* orthorhombic YBiIn2S6 (yttrium bismuth indium sulfide) (space group No. 31): r2SCAN+rVV10 net moment 0.00 μB per atom
* AlB2-type TiB2 (space group P6/mmm): GGA-PBEsol net moment 0.00 μB per atom
* rhombohedral Mn3Re2O10 (manganese rhenium oxide) (space group No. 166): r2SCAN+rVV10 net moment 0.00 μB per atom
* MgHf14N14Cl14 (space group R-3): r²SCAN net moment 0.00 μB per atom
* orthorhombic CsCuS (cesium copper sulfide) (space group No. 63): rev-vdW-DF2 net moment 0.00 μB per atom
* tetragonal Ac1 Al1 O6 Sr1 Ti1 (space group No. 129): HSE net moment 0.00 μB per atom
* Sc2Ge2Te5 (space group P-3m1): r2SCAN+rVV10 net moment 0.00 μB per atom
* V4TcRu (space group Cmmm): r²SCAN net moment 0.00 μB per atom